DFT results

According to r2SCAN+rVV10, the (0001) surface plane of rhombohedral CaAlGeH (R-3m) has a γ_surf of 0.59 J m⁻².
According to GGA-PBE, the (130) surface plane of orthorhombic YPb2 (Cmcm) has a γ_surf of 0.70 J m⁻².